Simulation summary

formula & case & functional & remark & highest harmonic wavenumber of H [cm-1] & Bader charge of H [e] \\
\hline
interstitial H in amorphous In-Y oxide (In:Y = 5:1) & charge -1, with H bonded to In at 1.83 Å, In at 1.87 Å, and 2.37 Å from the nearest O & DFT (r2SCAN) & a learned potential made the glass; this method's wavenumbers just missed their lab check & 1673 & -0.43 \\
one H atom captured in an O vacancy in a-GaSnZnO_x (Ga:Sn:Zn = 1:2:4) & two H–Zn bonds (1.70 Å, 1.72 Å), first O neighbour of H at 2.64 Å, defect in the -1 charge state & DFT (r2SCAN) & a learned potential made the glass; this method's wavenumbers just missed their lab check & 1319 & -0.45 \\
O vacancy capturing one H in amorphous Sn-Zn-O (Sn:Zn = 1:1) & two H–Zn bonds (1.73 Å, 1.76 Å), first O neighbour of H at 2.58 Å, defect in the -1 charge state & DFT (r2SCAN) & a learned potential made the glass; this method's wavenumbers just missed their lab check & 1355 & -0.49 \\
interstitial hydrogen in amorphous SnO₂ & charge: -1, H–Sn bond: 1.69 Å, nearest O to H: 2.43 Å & DFT (r2SCAN) & a learned potential made the glass; this method's wavenumbers just missed their lab check & 2032 & -0.27 \\
O vacancy capturing one H in amorphous In-Sc-O (In:Sc = 5:1) & net charge -1, bond lengths: H-In 1.97/2.21 Å, H-Sc 2.37 Å, closest H-O contact: 2.63 Å & DFT (r2SCAN) & a learned potential made the glass; this method's wavenumbers just missed their lab check & 1132 & -0.57 \\
O vacancy capturing one H in amorphous In-Sb-O (In:Sb = 5:1) & two H–In bonds (1.95 Å, 2.05 Å), first O neighbour of H at 2.63 Å, defect in the -1 charge state & DFT (r2SCAN) & a learned potential made the glass; this method's wavenumbers just missed their lab check & 1239 & -0.50 \\
one H atom captured in an O vacancy in a-InGaZnO_x (In:Ga:Zn = 1:2:1) & -1 charge state, H–Zn and H–In bond lengths 1.64 and 2.00 Å, shortest H···O distance 2.63 Å & DFT (r2SCAN) & a learned potential made the glass; this method's wavenumbers just missed their lab check & 1432 & -0.43 \\
interstitial hydrogen in amorphous Ga₂O₃ & charge: -1, H–Ga bond: 1.55 Å, nearest O to H: 2.29 Å & DFT (r2SCAN) & a learned potential made the glass; this method's wavenumbers just missed their lab check & 1944 & -0.38 \\
singly H-occupied O vacancy in amorphous In₂O₃ (150-atom supercells) & charge q = -1, H threefold coordinated to In at 1.93, 2.02 and 2.44 Å, with its closest O 2.52 Å away & DFT (r2SCAN) & a learned potential made the glass; this method's wavenumbers just missed their lab check & 1280 & -0.50 \\
O vacancy capturing one H in amorphous In-Ge-O (In:Ge = 5:1) & +1 charge state, H–Ge and H–In bond lengths 1.55 and 2.08 Å, shortest H···O distance 2.60 Å & DFT (r2SCAN) & a learned potential made the glass; this method's wavenumbers just missed their lab check & 1990 & -0.38 \\